DFT results

HISS predicts that a Si dangling bond (backed by two O and one Si) with added CH3 near the interface of SiO2 on Si0.75Ge0.25(110) strained to Si (1.4 Å into the amorphous SiO2 from interface 1) (remark: one site in one model; shallow levels aren't counted; a lower structure may be missing) has a charge state stable throughout the band gap of Si0.75Ge0.25 of 0.00 e.